Simulation summary

Na2Ti4O9 in P-3c1 by r²SCAN+rVV10 -> energy of formation -2.98 eV/atom
silver sulfobromide (Ag3SBr) in No. 8, no spin by r²SCANh -> volume 22.3 Å³/atom
HfTi2 (11-21) in No. 191 by r2SCAN meta-GGA -> work function 3.45 eV
LuSeCl in Pmmn by r²SCAN+D4 -> bulk modulus 27 GPa
GaGe3Ni2 in No. 115 by r2SCAN meta-GGA -> volume 15.0 Å³/atom
O12Pt2Ru3Zn in No. 35 by r2SCAN meta-GGA -> energy of formation -1.00 eV/atom
AsRhSe in No. 29 by r²SCAN+rVV10 -> energy of formation -0.68 eV/atom
Ge3TiZr4 (3 2 1) in No. 140 by r2SCAN meta-GGA -> work function 3.84 eV
InS6Sb3 in No. 36 by HSE06 hybrid DFT -> calculated least direct gap 2.03 eV, calculated band gap with spin-orbit coupling 1.91 eV
AsH4Si2 (14-50) in No. 148 by r2SCAN meta-GGA -> surface energy 0.18 J/m2
K2NiP2 in Cmcm by r2SCAN meta-GGA -> net moment 0.00 μB/atom
ORe3Ta3 (3 1 1) in No. 227 by r2SCAN meta-GGA -> surface energy 2.58 J/m2
BiInO6Te (11-22) in No. 149 by r²SCAN+rVV10 -> surface energy 1.08 J/m2
Li3Ru17 in No. 187 by r2SCAN meta-GGA -> density 10.41 g/cm³, energy above competing phases 36 meV/atom, cohesive energy 5.55 eV/atom, states at Fermi level 0.77 per eV per atom
Sr7Cd4As4Te5 in R-3m, neutral Te vacancy by r²SCAN+rVV10 -> change of the net moment by a vacancy 0.98 μB
C3Ta2Ti in No. 71 by r2SCAN meta-GGA -> energy of formation -0.85 eV/atom